Task: estimate the hybrid DFT (HSE06) result for CdGa4Bi4Te (space group No. 160) (-1.5% (11-20) biaxial strain).
Answer: E_strained − E_unstrained 4.337 meV per atom and average in-plane stress (tensile positive) -1.440 GPa

Q: What does DFT (LDA) give for CaCu2SiS4 (space group I-42m) (+0.8% uniaxial strain along [100])?
A: The E_strained − E_unstrained is 0.173 meV per atom and the uniaxial tensile stress (negative in compression) is 0.365 GPa.

Q: What does DFT (LDA) give for HgCd4SeTe4 (space group No. 160) (-0.75% (0001) biaxial strain)?
A: The E_strained − E_unstrained is 0.920 meV per atom and the average in-plane stress (tensile positive) is -0.610 GPa.

Q: What does DFT-PBEsol give for TiSi4C5 (space group I-4) (+3.6% biaxial strain in the (001) plane)?
A: The E_strained − E_unstrained is 25.93 meV per atom and the average in-plane stress (tensile positive) is 10.25 GPa.

Task: estimate the Tersoff (force field) result for 3C-SiC (space group F-43m) (+1.5% shear strain between [110] and [001]).
Answer: E_strained − E_unstrained 1.513 meV per atom and shear stress 3.296 GPa

Q: What does r2SCAN+D4 give for MgHgZn2S4 (space group R3m) (+2.4% biaxial strain in the (0001) plane)?
A: The E_strained − E_unstrained is 8.938 meV per atom and the average in-plane stress (tensile positive) is 2.700 GPa.

Task: estimate the SevenNet-0 (machine-learned potential) result for GeSi3C3Sn (space group No. 8) (+1% (010) biaxial strain, out-of-plane dimension fixed).
Answer: E_strained − E_unstrained 2.766 meV per atom and average in-plane stress (tensile positive) 3.170 GPa

Task: estimate the rigid-ion Morse (force field) result for θ-aluminum oxide (-1% (001) biaxial strain).
Answer: E_strained − E_unstrained 1.708 meV per atom and average in-plane stress (tensile positive) -3.050 GPa

Q: What does SevenNet-l3i5 (machine-learned potential) give for CeSnO4 (space group No. 123) (-3% (001) biaxial strain)?
A: The E_strained − E_unstrained is 30.54 meV per atom and the average in-plane stress (tensile positive) is -13.11 GPa.

Task: estimate the DFT (r2SCAN) result for ordered Sn0.5Ge0.5O2 (space group No. 119) (+2% (001) biaxial strain).
Answer: E_strained − E_unstrained 7.424 meV per atom and average in-plane stress (tensile positive) 5.110 GPa

Q: What does EAM (force field) give for TaMo5 (space group No. 10) (+2% axial strain along [100] at fixed cross-section)?
A: The E_strained − E_unstrained is 7.871 meV per atom and the uniaxial tensile stress (negative in compression) is 7.775 GPa.

Task: estimate the PET-OMat-S (machine-learned potential) result for MgRh5 (space group R32) (-1.2% biaxial strain in the (0001) plane).
Answer: E_strained − E_unstrained 4.026 meV per atom and average in-plane stress (tensile positive) -3.867 GPa

Q: What does vdW-DF2 give for tantalum phosphide (space group No. 109) (-3.6% axial strain along [001] at fixed cross-section)?
A: The E_strained − E_unstrained is 18.00 meV per atom and the uniaxial tensile stress (negative in compression) is -9.756 GPa.

Task: estimate the DFT (r2SCAN) result for BaLaNO (space group No. 160) (+1% (10-10) biaxial strain).
Answer: E_strained − E_unstrained 1.370 meV per atom and average in-plane stress (tensile positive) 1.187 GPa

Q: What does DFT-PBEsol give for TiIrZnAl (space group No. 216) ([111] axis strained uniaxially by -2%)?
A: The E_strained − E_unstrained is 5.841 meV per atom and the uniaxial tensile stress (negative in compression) is -6.494 GPa.

Q: What does SevenNet-0+D3(BJ) (machine-learned potential) give for B5P3Sb2 (space group No. 160) (+3% (0001) biaxial strain, out-of-plane dimension fixed)?
A: The E_strained − E_unstrained is 23.86 meV per atom and the average in-plane stress (tensile positive) is 8.727 GPa.